Calculated properties

[rev-vdW-DF2//r²SCAN+rVV10] bare TiN(100), reaction SiMe3(NHSiMe3) → SiMe3* + NHSiMe3* (dissociative adsorption), 1.16 nm² cell (remark: not checked against measurements; its electronic state is in doubt): adsorption energy before reaction (negative if bound) = -0.77 eV, reaction energy (from the separated reactants to the product) = -0.28 eV, reaction energy (from the separated reactants to the product, at the best site found) = -0.68 eV
[HSE06-D3(BJ)//r²SCAN+rVV10] H-terminated Ge(100)-(2×1) (one H per dimer atom), etch step (*Ge)2(*GeH)GeH + HCl(g) → (*Ge)2GeHCl + *GeH2 (HCl breaking the Ge-Ge dimer bond), 1.28 nm² cell (remark: not checked against measurements): adsorption energy before reaction (negative if bound) = -0.25 eV
[rev-vdW-DF2//r²SCAN+rVV10] beta-Si₃N₄ (0001) surface, 6.0 NH₂/nm² + 6.0 NH/nm², reaction N-H* + Ni(acac)2 → N-Ni(acac)* + Hacac (first ligand exchange), 1.50 nm² cell (remark: not checked against measurements): adsorption energy before reaction (negative if bound) = -0.41 eV, reaction energy (from the separated reactants to the separated products) = 1.42 eV, reaction energy (from the separated reactants to the separated products, at the best site found) = 0.68 eV, reaction energy (from the separated reactants to the adsorbed products, before desorption) = 0.75 eV, desorption energy of the gaseous product = 0.66 eV
[HSE06-D3(BJ)//r²SCAN+rVV10] a-SiO₂ with an areal fluorine density of 4.1×10¹⁴ cm⁻², ligand transfer F* + B(CH3)3 → CH3* + BF(CH3)2, which hands CH3 to a top Si atom (originally bonded to 3 O and 1 F), 1.45 nm² cell (remark: not checked against measurements; one patch of a glass that a learned potential made; the surface is metastable, as it has a lower form): adsorption energy before reaction (negative if bound) = -0.49 eV, reaction energy (from the separated reactants to the separated products) = -0.23 eV, reaction energy (from the separated reactants to the adsorbed products, before desorption) = -0.64 eV, desorption energy of the gaseous product = 0.41 eV
[r²SCAN+rVV10] adsorbate-free (10-10) surface of wurtzite-type ZnO, reaction N2H4 → NHNH2* + H* (dissociative adsorption), 1.34 nm² cell (remark: not checked against measurements): adsorption energy before reaction (negative if bound) = -1.98 eV, reaction energy (from the separated reactants to the product) = -1.72 eV
[r²SCAN+rVV10] otherwise H-covered diamond(001)-2×1, reaction H(g) + NH2* → NH* + H2(g) (abstraction by a radical) at a surface C atom, a neighbouring C bears H, 1.01 nm² cell (remark: not checked against measurements): adsorption energy before reaction (negative if bound) = -0.11 eV, reaction energy (from the separated reactants to the separated products) = -0.38 eV, reaction energy (from the separated reactants to the adsorbed products, before desorption) = -0.44 eV, desorption energy of the gaseous product = 0.06 eV
[HSE06-D3(BJ)//r²SCAN+rVV10] anatase TiO₂(001) with a terminal hydroxyl coverage of 4.7 OH/nm², reaction O-H* + Ti(OMe)4 → O-Ti(OMe)3* + MeOH (first ligand exchange), 1.28 nm² cell (remark: not checked against measurements): adsorption energy before reaction (negative if bound) = -2.31 eV, reaction energy (from the separated reactants to the separated products) = -1.29 eV, reaction energy (from the separated reactants to the separated products, at the best site found) = -1.47 eV, reaction energy (from the separated reactants to the adsorbed products, before desorption) = -1.49 eV, desorption energy of the gaseous product = 0.20 eV
[ωB97M-V//r²SCAN+rVV10] bare GaSb(110), reaction SiH4(g) → SiH3* + H* (dissociative adsorption; SiH3 goes to the Ga atom and H to the Sb atom) at two bonded surface atoms (bare Ga and bare Sb), 1.58 nm² cell (remark: not checked against measurements): adsorption energy before reaction (negative if bound) = -0.37 eV, reaction energy (from the separated reactants to the product) = 0.18 eV, reaction energy (from the separated reactants to the product, at the best site found) = -0.55 eV
[RPBE//r²SCAN+rVV10] bare GaAs(110), reaction NH3(g) → NH2* + H* (dissociative adsorption; NH2 goes to the Ga atom and H to the As atom) at two bonded surface atoms (bare Ga and bare As), 1.35 nm² cell (remark: not checked against measurements): adsorption energy before reaction (negative if bound) = -0.71 eV, reaction energy (from the separated reactants to the product) = 0.36 eV
[rev-vdW-DF2//r²SCAN+rVV10] a-Al₂O₃ with an areal fluorine density of 7.2×10¹⁴ cm⁻², ligand transfer F* + GeCl4 → Cl* + GeFCl3, which hands Cl to a top Al atom (originally bonded to 2 O and 2 F), 1.11 nm² cell (remark: not checked against measurements; one patch of a glass that a learned potential made; the surface is metastable, as it has a lower form): adsorption energy before reaction (negative if bound) = -0.50 eV, reaction energy (from the separated reactants to the separated products) = 0.36 eV, reaction energy (from the separated reactants to the adsorbed products, before desorption) = 0.08 eV, desorption energy of the gaseous product = 0.29 eV
[RPBE//r²SCAN+rVV10] Br-terminated Si(100)-(2×1) (one Br per dimer atom), etch step (*Si)2(*SiBr)SiBr + Cl2(g) → (*Si)2SiBrCl + *SiBrCl (Cl2 breaking the Si-Si dimer bond), 1.18 nm² cell (remark: not checked against measurements): adsorption energy before reaction (negative if bound) = 0.11 eV, reaction energy (from the separated reactants to the product) = 0.66 eV
[HSE06-D3(BJ)//r²SCAN+rVV10] hydroxylated bixbyite Y₂O₃(111) with 3.1 bridging OH/nm², reaction O-H* + Ti(NMe2)4 → O-Ti(NMe2)3* + HNMe2 (first ligand exchange), 1.94 nm² cell (remark: not checked against measurements; other bonds change too): adsorption energy before reaction (negative if bound) = -2.49 eV
[ωB97M-V//r²SCAN+rVV10] otherwise H-terminated 4H-SiC(000-1) with bilayer steps, reaction H(g) + CH3* → CH4(g) (abstraction by a radical) at a surface Si atom at a step's edge, a neighbouring Si bears H, 2.62 nm² cell (remark: not checked against measurements): adsorption energy before reaction (negative if bound) = 0.02 eV, reaction energy (from the separated reactants to the adsorbed products, before desorption) = -1.05 eV, desorption energy of the gaseous product = 0.15 eV
[rev-vdW-DF2//r²SCAN+rVV10] clean InN(000-1)-2×2 with In adatoms, reaction Ga(CH3)3(g) → Ga(CH3)2* + CH3* (dissociative adsorption; Ga(CH3)2 goes to the N rest atom and CH3 to the In adatom) at an adatom and the nearest rest atom (bare In and bare N), 1.30 nm² cell (remark: not checked against measurements): adsorption energy before reaction (negative if bound) = -1.82 eV, reaction energy (from the separated reactants to the product) = -2.84 eV
[r²SCAN+rVV10] LiF(100), ligand transfer F* + SiCl4 → Cl* + SiFCl3, which hands Cl to a top Li atom (originally bonded to 5 F), 1.18 nm² cell (remark: not checked against measurements): adsorption energy before reaction (negative if bound) = -0.41 eV, reaction energy (from the separated reactants to the separated products) = -0.25 eV, reaction energy (from the separated reactants to the adsorbed products, before desorption) = -0.64 eV, desorption energy of the gaseous product = 0.39 eV
[HSE06-D3(BJ)//r²SCAN+rVV10] pristine mixed-dimer-terminated GaP(001)-2×4, reaction Ga(C2H5)3(g) → Ga(C2H5)2* + C2H5* (dissociative adsorption; Ga(C2H5)2 goes to the P atom and C2H5 to the Ga atom) at the two atoms of one dimer (bare Ga and bare P), 2.36 nm² cell (remark: not checked against measurements): adsorption energy before reaction (negative if bound) = -1.28 eV, reaction energy (from the separated reactants to the product) = -1.75 eV